Computed values

Formula & Symmetry & Case & Theory & Remark & Average DOS within approximately ±0.2 eV of the Fermi level [states/eV per atom] \\
\hline
(100) Ir$_{2}$ErSi$_{2}$ surface & I4/mmm & 4.0 Å film & r²SCAN+SOC & doubtful & 1.128 \\
(100) Ti$_{3}$Hf$_{2}$Ge$_{4}$ surface & P2$_{1}$/c & 12.9 Å film & HSE06 hybrid DFT & - & 0.499 \\